pristine (0001) facet of α-phase Al2O3, C atom (bonded to 3 H and Al, and to Al of the surface; one of 2 alike) of intact adsorbed AlMe2Cl, coverage 0.73 per nm²
functional: r2SCAN ΔSCF on r2SCAN+rVV10 geometries
remark: its lab check passed, but had no case like this
core-level C 1s binding energy (from the vacuum level of the adsorbate-free surface, calibrated to one measured line): 289.52 eV

amorphous HfO2 with a surface OH density of 6.7 nm⁻², C atom (bonded to 3 H and C) of intact adsorbed SiMe3(OEt), coverage 0.84 per nm²
functional: r2SCAN ΔSCF on r2SCAN+rVV10 geometries
remark: its lab check passed, but had no case like this; one small patch, and a learned potential made the glass
core-level C 1s binding energy (from the vacuum level of the adsorbate-free surface, calibrated to one measured line): 289.75 eV

amorphous SiO2 with a surface OH density of 4.1 nm⁻², C atom (in a molecule with no bond to the surface; bonded to H, N and C; one of 2 alike) of intact adsorbed pyrrole, coverage 0.69 per nm²
functional: PBEsol ΔSCF on r2SCAN+rVV10 geometries
remark: its lab check passed, but had no case like this; one small patch, and a learned potential made the glass; the surface is metastable, as it has a lower form
core-level C 1s binding energy (from the vacuum level of the adsorbate-free surface, calibrated to one measured line): 290.87 eV

adsorbate-free Mo(110), C atom (in C8H10O2Ru; bonded to O and Ru, and to 3 Mo of the surface; one of 2 alike) of reacted tricarbonyl(2,3-dimethylbutadiene)ruthenium (split into C8H10O2Ru (on Mo) and CO (on Mo)), coverage 0.89 per nm²
functional: PBEsol ΔSCF on r2SCAN+rVV10 geometries
remark: its lab check passed, but had no case like this; other products may be lower
core-level C 1s binding energy (from the Fermi level, calibrated to one measured line): 284.77 eV

bare Ru(0001), C atom (in C10H10ClHf; bonded to H, 2 C and Hf; one of 8 alike) of reacted HfCp2Cl2 (split into C10H10ClHf (on Ru) and Cl (on Ru)), coverage 0.99 per nm²
functional: PBEsol ΔSCF on r2SCAN+rVV10 geometries
remark: its lab check passed, but had no case like this; other products may be lower; a charge-transfer final state, so the main line may lie higher
core-level C 1s binding energy (from the Fermi level, calibrated to one measured line): 284.80 eV

Si(100)-(2×1) with every dimer capped by one OH and one H, the OH groups aligned on one side of the row, C atom (in C6H16HfN2; bonded to 3 H and N; one of 2 alike) of the adsorbed product of the step O-H* + O-Hf(NEtMe)3* → (O)2Hf(NEtMe)2* + HNEtMe (earlier: Hf(NEtMe)4 binds at O-H and loses NEtMe as HNEtMe), coverage 0.85 per nm²
functional: HSE06 ΔSCF on r2SCAN+rVV10 geometries
remark: its lab check passed, but had no case like this; the product may have lower forms
core-level C 1s binding energy (from the vacuum level of the adsorbate-free surface, calibrated to one measured line): 290.35 eV